Crystal & Space group & Functional & Result & expt. \\
\hline
K$_4$BeSb$_2$ & R$\bar{3}$m, rhombohedral & r2SCAN+rVV10 & D$_{calc}$ 2.44 g/cm³; decomposition energy (negative if stable) 0 meV/atom; crystal binding energy relative to isolated atoms 2.36 eV per atom & - \\
Th3Pt5 & P-62m & r2SCAN meta-GGA & D$_{calc}$ 15.75 g/cm³; decomposition energy (negative if stable) 4 meV/atom; crystal binding energy relative to isolated atoms 7.10 eV per atom; electronic density of states at the Fermi level N(E$_F$) 0.46 per eV per atom & - \\
HfNb$_4$SnC$_4$ & R$\bar{3}$m, rhombohedral & DFT (PBEsol) & D$_{calc}$ 9.08 g/cm³; electronic density of states at the Fermi level N(E$_F$) 0.34 per eV per atom & - \\
Rb$_2$SBr$_6$ & Fm$\bar{3}$m, cubic & r2SCAN+rVV10 & D$_{calc}$ 4.11 g/cm³; decomposition energy (negative if stable) 3 meV/atom; crystal binding energy relative to isolated atoms 2.46 eV per atom & - \\
SrLa$_2$Sn & P4/mmm, tetragonal & r2SCAN meta-GGA & D$_{calc}$ 5.90 g/cm³; decomposition energy (negative if stable) 134 meV/atom; crystal binding energy relative to isolated atoms 3.66 eV per atom; electronic density of states at the Fermi level N(E$_F$) 0.94 per eV per atom & - \\
MgNiAl$_2$ & Fm$\bar{3}$m, cubic & r2SCAN meta-GGA & D$_{calc}$ 3.99 g/cm³; decomposition energy (negative if stable) 278 meV/atom; crystal binding energy relative to isolated atoms 3.52 eV per atom; electronic density of states at the Fermi level N(E$_F$) 0.39 per eV per atom & - \\
AcAgSn & P6$_3$/mmc, hexagonal & r2SCAN meta-GGA & D$_{calc}$ 8.50 g/cm³; decomposition energy (negative if stable) -77 meV/atom; crystal binding energy relative to isolated atoms 3.92 eV per atom; electronic density of states at the Fermi level N(E$_F$) 0.12 per eV per atom & - \\
BaAg & Pm$\bar{3}$m, cubic & r2SCAN meta-GGA & D$_{calc}$ 6.00 g/cm³; decomposition energy (negative if stable) 39 meV/atom; crystal binding energy relative to isolated atoms 2.68 eV per atom; electronic density of states at the Fermi level N(E$_F$) 0.94 per eV per atom & BaAg (FeB type, Pnma): density = 5.68 g/cm³ (X-ray diffraction) \\
RbGeCl3 & P21/m & r2SCAN meta-GGA & D$_{calc}$ 2.81 g/cm³; decomposition energy (negative if stable) -47 meV/atom; crystal binding energy relative to isolated atoms 3.22 eV per atom & - \\
FeAsS & P21/c & r2SCAN meta-GGA & D$_{calc}$ 6.34 g/cm³; decomposition energy (negative if stable) 5 meV/atom; crystal binding energy relative to isolated atoms 3.86 eV per atom & density = 6.1 g/cm³ (arsenopyrite, 298 K) \\
Ba2AcNb7O17 & P2/m & r2SCAN meta-GGA & D$_{calc}$ 6.40 g/cm³; decomposition energy (negative if stable) 37 meV/atom; electronic density of states at the Fermi level N(E$_F$) 0.16 per eV per atom & - \\
WReTe$_2$ & Pm, monoclinic & DFT-LDA & D$_{calc}$ 10.22 g/cm³; electronic density of states at the Fermi level N(E$_F$) 0.27 per eV per atom & - \\